| crystal | space group | case | method | remark | result |
|---|---|---|---|---|---|
| a-SiCN:H (39 at.% H, Si36N22C28H54) | - | one CO2 molecule, at the bottleneck of one simulation cell, centered 1.96 Å from the nearest atom of the unperturbed glass, shortest guest–host contact C···H 2.12 Å | transition-state theory on r2SCAN+rVV10 | not checked against measurements; the glass is a bond-switching model; for the intact gas, which may also react with the glass; uncertain by an order of magnitude or more; a real film may be far more permeable | log10 permeability coefficient (mol m⁻¹ s⁻¹ Pa⁻¹) for that cell at 200 °C, dilute gas -18.9; log10 permeability coefficient (mol m⁻¹ s⁻¹ Pa⁻¹) for that cell at 400 °C, dilute gas -17.9 |
| reaction Mo(C6H6)2* + O* → Mo(cyclo[CCHCHCHCHCH])(C6H6)* + OH* on Mo(321) | - | - | r2SCAN+rVV10//rev-vdW-DF2 | the same calculation in rev-vdW-DF2 missed its lab check | transition-state energy relative to the separately adsorbed reactants 1.86 eV |
| pristine Cu(111) | - | reaction Hf(NEtMe)4 → C12H31HfN4* + H* (by C-H scission; Hf(NEtMe)4 = tetrakis(ethylmethylamido)hafnium) at a full inhibitor layer of butanethiol (bound by BuSH → C4H9S* + ½ H2; 6.1 per nm²), less one molecule per cell,, A = 1.48 nm², P = 10 Pa | transition-state theory on r2SCAN+rVV10 | not checked against measurements; a surface atom is drawn up, over an unknown barrier; an unconfirmed saddle; assumes that the H is carried off; with estimated vibrations | log10 of net reaction events per site per second at 150 °C, disregarding competing reactions -24.2; log10 of net reaction events per site per second at 250 °C, disregarding competing reactions -20.4; log10 of net reaction events per site per second at 350 °C, disregarding competing reactions -17.8 |
| Al(CH3)3* → Al(CH3)2* + CH3* on the Al/Sc-terminated Al3Sc(111) surface with 16.4 preadsorbed Al atoms/nm² | - | surface cell area 1.16 nm² | rev-vdW-DF2 | this method missed its lab check on clean surfaces' barriers; the surface itself rearranges; only an estimate, as no saddle converged | transition-state energy referenced to the vapor-phase reactant -1.13 eV; ΔE_TS relative to the clean surface (gas-phase reference for both) -0.27 eV |
| one Bi atom on a freestanding ML h-BN membrane with a tetra-vacancy (N site and its three nearest-neighbour sites empty) | - | - | HSE06+rVV10 on r2SCAN+rVV10 geometries | not checked against measurements; leaving the opening costs more | energy barrier for passing through the monolayer from the landing site 0.14 eV |
| LiNbO3 | R3c | LiNbO3-type crystal, [2-1-10] tensile test, cell otherwise free to relax | r²SCAN | - | length of the most stretched Li–O bond at 8.1% tensile strain 2.411 Å; length of the most stretched Li–O bond at 8.7% tensile strain 2.500 Å; length of the most stretched Li–O bond at 10% tensile strain 2.674 Å; length of the most stretched Li–O bond at 12.5% tensile strain 2.940 Å |
| surface reaction WCl5(ads) + AlH3Cl(ads) → WHCl5(ads) + AlH2Cl(ads) on W(110) | - | - | r2SCAN+rVV10//rev-vdW-DF2 | this method puts whole depositions too far uphill; a pose with a barely broken bond is lower | reaction energy relative to isolated adsorbed species, without coadsorbate interactions 0.97 eV |
| m-HfO2(001) surface hydroxylated with 7.6 bridge-bonded OH per nm² | - | reaction O-H* + (O)2Hf(NMe2)2* → (O)3Hf(NMe2)* + HNMe2 (later ligand exchange; following O-H* + Hf(NMe2)4 → O-Hf(NMe2)3* + HNMe2 and then O-H* + O-Hf(NMe2)3* → (O)2Hf(NMe2)2* + HNMe2; the grafted Hf is bonded to three O of the surface), 1.06 nm² surface cell | r2SCAN+rVV10 | this method missed its lab check on barriers; may be largely strain | energy barrier 0.80 eV; E_a,rev (from adsorbed products) 1.15 eV; overall reaction barrier, maximum energy rise from any state to a subsequent state, including product desorption 1.21 eV |
| tin cluster (n = 2) on a bare GaN(10-10) substrate | - | lowest-lying isomer found, unreacted with the support | PBEsol | the same calculation in r2SCAN+rVV10 missed its lab check; the program warned about an electronic state | per-atom atomisation energy of the adsorbed cluster into gas-phase atoms, leaving the clean slab 3.26 eV |
| (101) surface of α-cristobalite SiO2 bearing 2.4 trimethylsiloxy and 2.4 OH groups per square nanometer | - | Hf atom (in Cl3Hf; bonded to 3 Cl, and to O of the surface) of the adsorbed product of the step O-H* + HfCl4 → O-HfCl3* + HCl, adsorbate coverage of 0.61 per nm² | r2SCAN on r2SCAN+rVV10 geometries | one of several forms of this termination; the product may have lower forms | ground-state Bader charge of Hf 2.39 e; final-state partial charge on Hf from Bader analysis, including the charge of the core hole 2.43 e; Bader electrons gained by the adsorbate upon core-hole creation (overestimates the charge transfer) 0.33 |
| CaCu5 | P6/mmm | - | PBEsol + Boltzmann transport | the same calculation in r2SCAN missed its lab check | ρ_ph along the a axis at 673 K 15.6 micro-ohm cm; phonon-limited electrical resistivity along c at 673 K 8.89 micro-ohm cm; ρ_ph,avg at 673 K (average over directions) 12.5 micro-ohm cm |
| gas-phase dissociative electron attachment e⁻ + CoCp(C2H4) → Co(C2H4) + Cp⁻ | - | - | r2SCAN-D4//ωB97X-D3(BJ) | not checked against measurements; a ground state's spin is unsure | 0 K thermochemical threshold energy 2.29 eV |